Computed values

* Sr2Ag6In [P-3m1], (11-20) surface, 12.3 Å film: TM (remark: doubtful: it includes the strain energy of another functional's geometry) specific surface energy 0.99 J m-2
* AgSn [I4/m], (101) surface, slab thickness = 8.9 Å: GGA-PBEsol specific surface energy 0.57 J m-2
* ZrNiSi2 [Cmcm], (001) surface, 7.6 Å film: HISS (remark: doubtful: it includes the strain energy of another functional's geometry) specific surface energy 1.69 J m-2
* LaRh4Sn6 [I-42m], (001) surface, slab thickness = 9.6 Å: HSEsol (remark: doubtful: it includes the strain energy of another functional's geometry) specific surface energy 1.28 J m-2
* CaLaS2 [P4/mmm], (110) surface, slab thickness = 11.5 Å: r²SCAN+SOC specific surface energy 0.61 J m-2
* BaMg2PtAu [I4mm], (100) surface, 4.4 Å film: HSE06 hybrid DFT (remark: doubtful: it includes the strain energy of another functional's geometry) specific surface energy 0.77 J m-2
* ordered InP0.8As0.2 [R-3m], (11-20) surface, slab thickness = 7.7 Å: r2SCAN meta-GGA specific surface energy 0.64 J m-2
* CaRuRhC2 [I-4m2], (100) surface, slab thickness = 3.7 Å: HSE06 hybrid DFT (remark: doubtful: it includes the strain energy of another functional's geometry) specific surface energy 1.22 J m-2